DFT results

crystal  space group  functional  crystal density [g cm⁻³]  mean nearest-neighbour distance [angstrom]  lattice parameter a [angstrom]  unit-cell edge length b [angstrom]  lattice parameter c [angstrom]  average of the 15 shortest interatomic distances from the Nb site [angstrom]
Nb2FeCo2  Immm, no. 71  PBEsol  8.935  2.364  3.810  4.751  7.382  2.844